compound, symmetry, system, theory, remark, result
formation of Ti(N(CH3)2)2Cl* and AlClI2* from Ti(N(CH3)2)2Cl2* and AlI2* on the Al termination of γ-TiAl(110), -, -, harmonic transition-state theory on optB88-vdW//rev-vdW-DF2, the same calculation in rev-vdW-DF2 missed its lab check on barriers, base-10 logarithm of the per-site reverse rate constant in s⁻¹ at 300 °C and unit coverages 9.4
InGaZnO4 quenched into the amorphous state at 3 K ps⁻¹, -, "O atom (neighbours Ga at 1.85 Å (which has 5 O), Zn at 2.07 Å (5 O), In at 2.12 Å (6 O); H at 2.16 Å; 2.16 Å from the defect) at interstitial H (charge 0; as H on metal; nearest metals Zn at 1.8 Å, Ga at 2.2 Å, Zn at 2.4 Å, Zn at 2.6 Å and Ga at 2.7 Å)", HSE06 on r²SCAN geometries, a learned potential made the glass; this form is never the stable one in HSE06, local s spin magnetization inside the PAW sphere 0.005 electrons; p component of the local spin magnetization in the PAW sphere 0.134 electrons
amorphous In-Ga mixed oxide with a molar In-to-Ga ratio of 1:1, -, "O atom (bonded to 2 In and 1 Ga; 3.44 Å from the defect) at interstitial H (charge -1; as H on metal; nearest metals In at 1.8 Å, Ga at 2.3 Å, Ga at 2.9 Å, In at 3.0 Å and Ga at 3.2 Å)", r²SCAN, such values missed their lab check; a learned potential made the glass; usually not the lowest form at this charge, C_Q(¹⁷O) 6.58 MHz; asymmetry ηQ of the quadrupole coupling tensor 0.26
diamond cubic Si, Fd-3m, "interstitial V, charge +2, 3 unpaired electrons, no free-carrier scattering, 1e20 defects/cm³", PBEsol (partly with r²SCAN force constants) + T-matrix and Boltzmann transport, the same calculation in r2SCAN missed its lab check on dopants that give free carriers; leaves out scattering by the defect's spin or reorientation, phononic thermal conductivity kph at 200 K 129 W m⁻¹ K⁻¹; phononic thermal conductivity kph at 400 K 63.8 W m⁻¹ K⁻¹; phononic thermal conductivity kph at 600 K 42.9 W m⁻¹ K⁻¹
gas-phase dissociation Sn(OH)(dmap)⁻ (rearranged) → Sn(dmap)⁻ (rearranged) + OH, -, dmap: 1-dimethylamino-2-propoxo, ωB97M-V//ωB97X-D3(BJ), not checked against measurements; the ion is at best metastable; a dipole-bound anion wouldn't show in this basis, energy change on dissociation at 0 K 3.87 eV
surface reaction NbI5* + SiCl3* ⟶ NbI4* + SiCl3I* on the Si-terminated NbSi2(10-12) slab, -, -, RPBE//rev-vdW-DF2, further bonds break past the saddle, activation barrier with respect to the separately adsorbed reactants 0.74 eV
"amorphous TiO2 with 4.1 OH per nm², carrying the product of O-H* + Ru(PhEt)(Et-chd) → O-Ru(PhEt)(Et-chd·H)*", -, "reaction Ru(PhEt)(Et-chd·H)* + H2 → RuH(PhEt)(Et-chd·H)* + H* (with that H on an atom that held the fragment), 1.46 nm² cell, gas at 10 Pa", transition-state theory on rev-vdW-DF2//r²SCAN+rVV10, "not checked against measurements; a by-product's leaving isn't counted; a lower path may exist; a product has no bond to the surface, and might desorb; one patch of a glass that a learned potential made; other bonds change too; the precursor's own reaction is doubtful; the product can fall back, so it assumes a further step that takes 1 s; with estimated vibrations", "log10(net TOF / s⁻¹) at 150 °C, without competing reactions -10.6; log10(net TOF / s⁻¹) at 250 °C, without competing reactions -9.4; log10(net TOF / s⁻¹) at 350 °C, without competing reactions -9.5; log10(net TOF / s⁻¹) at 450 °C, without competing reactions -9.6"
P42/mnm SnO2 with [F_O] = 1.7×10²¹ cm⁻³ (3.12% of O sites), -, "neutral dopants in a periodic supercell, undoped r2SCAN lattice parameters, without SOC", HSE06 on r²SCAN geometries, not checked against measurements, Fermi level position above the conduction band edge of the undoped host in the rigid-band approximation (RBA) at the same electron count 1.620 eV; N(EF) of the undoped host with rigid bands filled to the same electron concentration 2.1e+21 per eV per cm³
isolated system of one neutral helium atom and one neutral bismuth atom, -, "lowest-energy state found, with respect to the isolated atoms", scalar-relativistic ωB97M-V, "not checked against measurements; lacks spin-orbit coupling, which matters here", interaction energy at a separation of 0.6 Å 176.4 eV; interaction energy at a separation of 0.7 Å 109.7 eV; interaction energy at a separation of 0.8 Å 70.04 eV; interaction energy at a separation of 0.9 Å 45.22 eV; interaction energy at a separation of 1 Å 29.46 eV; interaction energy at a separation of 1.1 Å 19.40 eV
gaseous MoO, -, name: molybdenum monoxide, ωB97M-V//ωB97X-D3(BJ), a ground state's spin is unsure, adiabatic ionization potential 7.53 eV
Si dangling bond (three Si back-bonds) near the interface of SiO2 on Si0.75Ge0.25(001) coherently strained to Si, -, "located in Si0.75Ge0.25, interface 2 at a distance of 0.8 Å", HSE, one site in one model, "total spin moment in charge state 0 1 μ_B; shortest bond distance from the Si atom, to a neighboring Si, charge state 0 2.346 Å; q_IAO(Si), charge state 0 -0.02 e; maximum on-site spin moment from Hirshfeld partitioning, on Si, charge state 0 0.56 μ_B"
clean Ru(0001), -, "reaction [C4H9S]* + Ru(EtCp)(NC4H4) → EtCp* + [C4H9S]Ru(NC4H4) (Ru(EtCp)(NC4H4) = (ethylcyclopentadienyl)(pyrrolyl)ruthenium) at a full inhibitor layer of butanethiol (bound by BuSH → C4H9S* + ½ H2; 5.7 per nm²), lateral cell area 1.57 nm², under 10 Pa of gas", transition-state theory on r²SCAN+rVV10, "not checked against measurements; a structure isn't fully relaxed; an inhibitor lifts off the surface, over an unknown barrier; from a constrained structure, not a true saddle; its electronic state is in doubt; the final products' energy is unknown; with estimated vibrations", "log10(net TOF / s⁻¹) at 150 °C, without competing reactions -65.6; log10(net TOF / s⁻¹) at 250 °C, without competing reactions -53.3; log10(net TOF / s⁻¹) at 350 °C, without competing reactions -44.9"
bare Co(0001), -, "band of the symmetric C-H stretch of CH3 bonded to C (one mode per cell) at the reacting site after the step EtSH → SEt* + H* (EtSH dissociates at a bond to H), 0.8 nm² cell", GGA-PBEsol, the product may have lower forms, avg. bond length (stretching bonds) 1.104 Å
1T-HfS2, -, point defect Cu_{i}, r²SCAN+rVV10, -, copper Bader net charge at a total defect charge of +1 0.58 e
atomic F adsorbate/NiAl(110) (mixed Al/Ni termination), -, -, r²SCAN+rVV10//rev-vdW-DF2, the same calculation in rev-vdW-DF2 missed its lab check on binding energies, "harmonic ΔG_ads at 200 °C, 10 Pa -3.70 eV; harmonic ΔG_ads at 300 °C, 10 Pa -3.51 eV; harmonic ΔG_ads at 400 °C, 10 Pa -3.31 eV"
a-InGaZnO (In:Ga:Zn = 1:1:2), -, "O atom (bonded to 1 In, 1 Ga and 2 Zn at 1.95 to 2.16 Å), undefected host, quenched structure no. 2", LAK on r²SCAN geometries, such values missed their lab check; a learned potential made the glass, C_Q(¹⁷O) -2.13 MHz
bilayer of a-HfO2 on top of a-InGaZnO4, -, added F atom (bonded to 2 Hf at 2.04 to 2.11 Å with an angle of 131°; 2.4 Å into the amorphous HfO2 from the interface) at an O vacancy with added 2 F (charge 0; 0.8 Å into the amorphous HfO2 from the interface) in a stack, HSE06 ΔSCF, atoms' shifts narrowly missed their lab check; one small model of the interface; includes a wider rearrangement of the stack; atoms move off their sites, "F 1s core-electron binding energy (CEBE) relative to Ev of amorphous InGaZnO4, after one-point calibration to experiment 681.90 eV"
(101)-oriented alpha-cristobalite SiO2 with 4.9 Q3 Si-OH surface sites per nm², -, "band of the O-H stretch of OH bonded to Ru and Si (one mode per cell) at the reacting site after the step O-H* + RuCp2 → O-Ru(C5H5)* + CpH, 1.6 nm² supercell", GGA-PBEsol, "not checked against measurements; the product may have lower forms; rough, from few k-points", IR intensity per cell summed over both in-plane directions 73 km/mol
elementary step SiI3CH3* → SiI2CH3* + I* on Si-terminated MoSi2(10-11) (hexagonal phase), -, -, harmonic transition-state theory on RPBE//rev-vdW-DF2, the surface itself rearranges, base-10 logarithm of the per-site reverse rate constant in s⁻¹ at 300 °C and unit coverages 2.1; log10 of the reaction probability per gas-surface collision at 300 °C -13.1
"CoSi2(111) without adsorbates, its outer trilayer consisting of one Co plane between two Si planes", -, "surface Co atom (bonded to H and 7 Si; 0.6 Å below the adsorbate-free surface's top heavy atom) beside reacted AlH3(NMe3) (split into C3H11AlN (on Co and Si) and H (on Co)), adsorbed at an areal density of 0.91/nm²", r²SCAN on r²SCAN+rVV10 geometries, other products may be lower, "atoms-in-molecules (AIM) charge on Co in the ground state -0.94 e; Bader charge on Co in the core-hole state, including the charge of the hole -0.68 e"
Ta surface vacancy on CuAl2-structured Ta2Si(110) with mixed Si–Ta termination, -, "non-reconstructed surface, lowest-γ termination", r²SCAN, this method missed its lab check on pure metals' adatoms; this ideal face wouldn't be stable in equilibrium, Em (∥ [001]) 3.13 eV
the reaction Si(CH3)2(CHCH2)* → Si(CH3)2* + CH2CH* on Cu(111), -, -, RPBE//rev-vdW-DF2, -, reaction barrier measured from the adsorbed reactant 0.93 eV
"Sb-doped Ge (Fd-3m, 3.12 at.% substitutional Sb, 1.4×10²¹ cm⁻³)", -, "periodically repeated neutral dopants, lattice constants fixed at the undoped r2SCAN values, no SOC, L-point conduction band edge", r²SCAN, not checked against measurements, "doping-induced shift of the lowest level of the split conduction band edge -0.129 eV; spectral weight of the lowest CBM-derived level 25 %; ΔEC on doping, 2nd-lowest sublevel of the split edge -0.073 eV; fraction of conduction-band-edge spectral weight in the second lowest of the split levels 75 %"
vacant O site at the 180° domain wall lying in the (100) plane of the polar o-phase (Pca2₁) of HfO2, -, "with the tetragonal pattern reversed and the polar layers in register, charge +2, defect at (0.25, 0.25, 0.25) of the non-polar parent's cell, 4-fold O site, one defect per 51 Å² of wall", r²SCAN+rVV10, "not checked against measurements; the wall slides freely from some places; uncorrected for its images' field, which can attract the wall", "E_bind (defect–wall, positive when attractive) 0.335 eV"
wurtzite Al0.67Sc0.33N alloyed with Hf at 4.17% of the metal sites and C at 4.17% of the non-metal sites, -, "fully relaxed, single Al30Sc16Hf2C2N46 SQS", r²SCAN+rVV10, -, N effective coordination number 3.8; average first-shell bond length of N 1.958 Å; C effective coordination number 4.1; average first-shell bond length of C 2.025 Å
clean monoclinic WO3(001), -, "ordered monolayer of the phosphonic acid C11H25O3P (R-PO(OH)2 → RPO3H* + H*, R = undecyl, H* on a surface anion), 1-molecule cell, 1.84 molecules/nm²", rev-vdW-DF2, "protons moved, so the layer isn't quite the equation's product", no. of gauche bonds in tails 0 per cell; average number of bonds formed with the substrate 1 per molecule; adsorbate–substrate bond distance r(O–W) 2.14 Å
AlAs, "F-43m, cubic", "slip by 1/2[1-10] on the (111) plane, shuffle set, free-electron concentration of 10×10²⁰ cm⁻³", PBEsol on r²SCAN geometries, not checked against measurements, unstable stacking fault energy γ_usf with relaxation only normal to the slip plane 875 mJ/m²
gaseous ZrF3Cl, -, name: chlorotrifluorozirconium, B2GP-PLYP-D3(BJ)//ωB97X-D3(BJ), not checked against measurements, adiabatic ionization potential 11.85 eV; adiabatic EA 0.84 eV; vertical detachment energy of the anion 2.00 eV
"AlN(0001), with OH on three in four of the top Al atoms and H2O on the rest", -, "etch step *Al + *OH + HF(g) + HF(g) → *Al-F + HF(g) + H2O(g) (HF turning OH into H2O, with a second HF as the proton's relay), 1.00 nm² cell", r²SCAN+rVV10, "not checked against measurements; a higher saddle may lie on the way; other bonds change too; the polar slab has an unscreened field; the saddle covers only a later part of the step; the saddle covers only part of the step; the surface is metastable, as it has a lower form", reverse barrier from the adsorbed products 0.73 eV
amorphous HfSiO4, -, "one Ne atom, at one cell's lowest site, centred 3.21 Å from the nearest atom of the undisturbed glass, closest contact Ne to O 3.21 Å", r²SCAN on r²SCAN+rVV10 geometries, not checked against measurements; a learned potential made the glass, incorporation energy relative to the isolated gas species (negative if bound) -0.07 eV
proton dissociation step [In(HSO4)(H2O)5]^2+ <=> [In(SO4)(H2O)5]^+ + H^+ in water, -, "ligand, in any protonation state: sulfate", PBE0-D3(BJ)/SMD//B3LYP-D4 with no outer waters and a literature proton hydration energy, the same calculation in ωB97M-V/SMD missed its lab check; the method's mean absolute error on like measurements is 4.1 log units, pKa (25 °C) -6.9
a-InGaZnO (In:Ga:Zn = 3:1:2), -, "O atom (bonded to 1 In, 1 Ga and 1 Zn; to 2 In, 1 Ga and 1 Zn without the defect; 3.10 Å from the defect) at an O vacancy holding two H (charge 0; as two H on metals; the missing O was bonded to 1 In, 1 Ga and 2 Zn; nearest metals Zn at 1.9 Å, Ga at 1.9 Å, Zn at 2.2 Å, In at 2.8 Å and Ga at 3.4 Å)", r²SCAN, not checked against measurements; a learned potential made the glass; with the core hole its sign may differ, "initial-state contribution to the O 1s binding energy shift from the average over O atoms in the defect-free film -0.20 eV; ΔEB(O 1s, initial state) with respect to the same site in the defect-free cell -0.51 eV"